Calculated properties

PBE predicts that a thin (110)-oriented layer of FeN (thickness of about 9 Å, with substitution of the outermost Fe by Ni) has an E_vac − EF of 4.91 eV.

PBE gives a (100) film of CoAl6 (about 9 Å thick ({310} on the underlying cubic axes), with Fe for the outermost Al) an E_vac − EF of 4.43 eV.

LDA predicts that a (11-20)-oriented surface of niccolite (NiAs) (7.2 Å slab) has an E_vac − EF of 5.18 eV.

PBEsol predicts that the Ag2PdSn (100) surface (Pmn21) (7.0 Å slab) has an E_vac − EF of 4.69 eV.

AM05 gives the L10 MnGa (110) surface (9.6 Å slab) an E_vac − EF of 4.37 eV.

PBE gives the (110) surface of YCu (Pm-3m) (4.8 Å film) an E_vac − EF of 3.11 eV.

rSCAN predicts that a two-dimensional crystal of SnTiSe4 has an E_vac − EF of 5.90 eV.

PBEsol gives the ZrB12 (001) surface (Fm-3m) (11.1 Å slab) an E_vac − EF of 5.27 eV.